Calculated properties

Formula & Symmetry & Case & Method & Remark & Highest Γ-point phonon frequency [1/cm] \\
\hline
LaCuSnS3 & P21/m & +2% biaxial strain in the (001) plane, other dimensions held & r²SCAN & doubtful: it relaxed to a cell whose proportions differ from the given one's by over 8%; without LO-TO splitting & 298 \\
CaAg2TiS4 & I-4 & - & r²SCAN & without LO-TO splitting & 406 \\
Cl6 Cs1 In1 Pb1 & P312, no. 149 & -2.4% uniaxial strain parallel to [11-20] & HSE06 & without LO-TO splitting & 262 \\
Hg1 Se2 Te3 Zn4 & R3m, no. 160 & - & PET-MAD-S 1.6+D3(BJ) (machine-learned potential) & without LO-TO splitting & 233 \\
K3 Na1 O2 Rb2 Te1 & Pmm2, no. 25 & - & GGA-PBEsol & without LO-TO splitting & 413 \\
Lu2B3C & Imm2 & - & GGA-PBEsol & without LO-TO splitting & 848 \\
Cd1 Li2 S4 Sn1 & I-42m, no. 121 & (001) biaxial strain, ε$_∥$ = +3%, ε$_⊥$ = 0 & r²SCAN & without LO-TO splitting & 330 \\
Hg2PbGeP4 & I-4 & - & r²SCAN & without LO-TO splitting & 348 \\